First-principles data

S at a Ni site of the [001] Σ5 (210) symmetric tilt grain boundary in C1 (CaF2-type) NiSi2, solute on the most highly compressed Ni site, 1.30 nm² of boundary per solute atom / r²SCAN (remark: not checked against measurements; the solute relaxes over 1 Å off that site) / segregation energy from a substitutional site in bulk NiSi2 (negative if bound) -0.64 eV
Ni substituting for Si at the coincidence interface of Si-terminated NiSi2(111) with Ti-terminated TiN(111), one antisite atom per 0.88 nm², matched at 7:12 surface cells, rotated by 10.9°, TiN strained by -2.8% and -2.8% / GGA-PBEsol (remark: not checked against measurements; an idealized interface, with no sites tried inside the TiN) / segregation energy from a substitutional site in bulk NiSi2 (negative if bound) (most stable site) 0.25 eV